Simulation summary

Compound	Symmetry	System	Functional	Bandgap of the input band structure (HSE06 with SOC) [eV]
ZB InP	-	-	r2SCAN's bands fitted to HSE06's (with spin-orbit coupling)	1.40
orthorhombic As4Rb2Zn5	Cmcm	-	r2SCAN's bands fitted to HSE06's (with spin-orbit coupling)	0.97
zinc-blende MgTe	-	-	r2SCAN's bands fitted to HSE06's (with spin-orbit coupling)	2.99
orthorhombic B4Mg	Pnma	temperature: 900, bands: hse06, carriers: electrons, doping: 19	r2SCAN's bands fitted to HSE06's (with spin-orbit coupling)	0.67